Calculated properties

Crystal, System, Theory, Remark, Decadic logarithm of the reaction rate constant in cm³ per molecule per second at 100 °C in the high-pressure limit, Decadic logarithm of the reaction rate constant in cm³ per molecule per second at 200 °C in the high-pressure limit, Decadic logarithm of the reaction rate constant in cm³ per molecule per second at 300 °C in the high-pressure limit, Decadic logarithm of the reaction rate constant in cm³ per molecule per second at 400 °C in the high-pressure limit
gas-phase reaction WBr3I2 + HI → WBr2I3 + HBr, -, transition-state theory with Eckart tunneling on ωB97M-V//ωB97X-D3(BJ), this method missed its lab check on rates; strong spin-orbit coupling is left out, -18.1, -17.2, -16.6, -16.2
gas-phase reaction TaClF4 + HCl → TaCl2F3 + HF, -, transition-state theory with Eckart tunneling on ωB97M-V//ωB97X-D3(BJ), this method missed its lab check on rates, -16.7, -16.0, -15.6, -15.2
gas-phase reaction Ta(CH3O)2Br3 + CH3OH → Ta(CH3O)3Br2 + HBr, -, transition-state theory with Eckart tunneling on ωB97M-V//ωB97X-D3(BJ), this method missed its lab check on rates, -14.2, -14.3, -14.3, -14.3
gas-phase ligand exchange Ru(Me-amd)2(CO)2 + BCl3 → Ru(Me-amd)Cl(CO)2 + BCl2N(C(CH3)(NCH3))(CH3), "Me-amd: N,N'-dimethylacetamidinate", transition-state theory with Eckart tunneling on r2SCAN-D4//ωB97X-D3(BJ), "not checked against measurements; overstated, as the saddle lies below the reactants", -14.0, -14.5, -14.7, -14.8
gas-phase protolysis AlH(CH3CH(CH3)O)(CH3) + H2 → AlH2(CH3CH(CH3)O) + CH4, -, transition-state theory with Eckart tunneling on r2SCAN-D4//ωB97X-D3(BJ), the same calculation in ωB97M-V missed its lab check on rates, -27.2, -24.0, -21.9, -20.4
the gas-phase protolysis Al(C2H5)2(OH) + H2O → Al(C2H5)(OH)2 + C2H6, -, transition-state theory with Eckart tunneling on CCSD(T)//ωB97X-D3(BJ), "the same calculation in ωB97M-V missed its lab check on rates; overstated, as the saddle lies below the reactants", -13.3, -13.3, -13.3, -13.3
gas-phase reaction SiH3F + H2 → SiH4 + HF, -, transition-state theory with Eckart tunneling on r2SCAN-D4//ωB97X-D3(BJ), the same calculation in ωB97M-V missed its lab check on rates, -43.4, -36.7, -32.3, -29.1
gas-phase reaction TaHI4 + H2 → TaH2I3 + HI, -, transition-state theory with Eckart tunneling on CCSD(T)//ωB97X-D3(BJ), "the same calculation in ωB97M-V missed its lab check on rates; its basis overbinds saddles with such heavy atoms, so the barrier is probably too low", -29.0, -25.2, -22.8, -21.1
gas-phase reaction MoCl2F3 + HF → MoClF4 + HCl, -, transition-state theory with Eckart tunneling on ωB97M-V//ωB97X-D3(BJ), this method missed its lab check on rates, -13.3, -13.3, -13.3, -13.3
gas-phase abstraction Pt(CH3)2(cod) + O → Pt(cyclo[CH2CH2CHCHCH2CHCHCH])(CH3)2 + OH, "cod: 1,5-cyclooctadiene", transition-state theory with Eckart tunneling on r2SCAN-D4//ωB97X-D3(BJ), "not checked against measurements; overstated, as the saddle lies below the reactants", -9.2, -9.2, -9.2, -9.1
oxidative addition Co(CO)2(NO)(g) + HBr(g) → CoHBr(CO)2(NO)(g), -, transition-state theory with Eckart tunneling on PW6B95-D3(BJ)//ωB97X-D3(BJ), "the same calculation in ωB97M-V missed its lab check on rates; spin-contaminated; overstated, as the saddle lies below the reactants; may be far slower at low pressure", -12.7, -12.8, -12.9, -13.0
gas-phase reaction Hf(CH3O)4 + HI → Hf(CH3O)3I + CH3OH, -, transition-state theory with Eckart tunneling on ωB97M-V//ωB97X-D3(BJ), "this method missed its lab check on rates; overstated, as the saddle lies below the reactants", -12.3, -12.5, -12.6, -12.6